ordered AgIn₀.₅Al₀.₅Te₂ (I4̄) / r²SCAN / ε_∞ 8.55